crystal & method & remark & log10 of the rate constant in cm³ molecule⁻¹ s⁻¹ (100 °C, high-pressure limit) & log10 of the rate constant in cm³ molecule⁻¹ s⁻¹ (200 °C, high-pressure limit) & log10 of the rate constant in cm³ molecule⁻¹ s⁻¹ (300 °C, high-pressure limit) & log10 of the rate constant in cm³ molecule⁻¹ s⁻¹ (400 °C, high-pressure limit) \\
\hline
the gas-phase protolysis HfI4 + H2O2 → Hf(OOH)I3 + HI & transition-state theory with Eckart tunneling on ωB97M-V//ωB97X-D3(BJ) & this method missed its lab check on rates & -14.4 & -14.3 & -14.2 & -14.1 \\
the gas-phase ligand exchange In(CH3)3 + TiCl4 → In(CH3)2Cl + Ti(CH3)Cl3 & transition-state theory with Eckart tunneling on ωB97M-V//ωB97X-D3(BJ) & not checked against measurements; part of the path wasn't followed, so the barrier may be higher; overstated, as the saddle lies below the reactants & -16.2 & -16.0 & -15.9 & -15.7 \\
gas-phase insertion Pt(CH3)3Cp + SiF2 → Pt(SiF2CH3)(CH3)2Cp & transition-state theory with Eckart tunneling on PW6B95-D3(BJ)//ωB97X-D3(BJ) & the same calculation in ωB97M-V missed its lab check on rates; spin-contaminated; may be far slower at low pressure & -27.4 & -24.8 & -23.0 & -21.7 \\
TaH$_{2}$I$_{3}$ + H$_{2}$ → TaH$_{3}$I$_{2}$ + HI (gas-phase protonolysis) & transition-state theory with Eckart tunneling on ωB97M-V//ωB97X-D3(BJ) & this method missed its lab check on rates & -29.8 & -25.9 & -23.3 & -21.5 \\